Calculations on a Cl atom (in Cl3HOV; bonded to V; one of 2 alike) of the adsorbed product of the step O-H* + VOCl3 → O-VCl3(OH)* on α-cristobalite SiO2(101) with 4.9 single silanols per nm² (coverage 0.61 per nm²) with HSE06 ΔSCF on r²SCAN+rVV10 geometries (remark: its lab check passed, but had no case like this; the product may have lower forms) yield an EB(Cl 2p3/2) (adsorbate-free surface E_vac = 0, calibrated to one experimental line) of 204.62 eV.
With r2SCAN, we obtain for Be on B's site next to a vacancy of N in h-BN (space group P63/mmc) (at the measured lattice, charge -2) an average partial charge from Bader analysis of 2 boron atoms 1.6 Å away from the defect center of 0.89 e, an average partial charge from Bader analysis of 2 nitrogen atoms 2.0 Å away from the defect center of -2.25 e, an average partial charge from Bader analysis of 2 nitrogen atoms 2.5 Å away from the defect center of -2.20 e, an average partial charge from Bader analysis of 2 boron atoms 2.6 Å away from the defect center of 2.20 e, an average partial charge from Bader analysis of 2 nitrogen atoms 3.0 Å away from the defect center of -2.23 e and an average partial charge from Bader analysis of 2 boron atoms 3.2 Å away from the defect center of 2.21 e.